Simulation summary

compound & symmetry & system & theory & E_f [eV] \\
\hline
Sc2WO6 & #13 & neutral O vacancy, O-rich regime & r²SCAN+U & 4.9 \\
CoCuAl2 & #225 & neutral Co vacancy, Co-rich regime & r2SCAN meta-GGA & 0.4 \\
Mg4Pd12B & Im-3m & neutral Mg vacancy, Mg-rich & r2SCAN meta-GGA & 3.2 \\
L12 MnPt3 & - & neutral Mn vacancy, Mn-rich regime & r2SCAN meta-GGA & 2.9 \\